Simulation summary

We ran HSE06 on r²SCAN+rVV10 geometries on anatase TiO$_2$:Y,Sb (1 Y and 1 Sb at Ti sites, 16-formula-unit cell) (lowest arrangement found, stress-free) (remark: the same calculation in r2SCAN+rVV10 missed its lab check; the rutile cell can't hold a distortion that may lower it; these methods wrongly put other TiO2 phases below rutile) and found that its energy relative to the rutile phase is -67.0 meV per formula unit.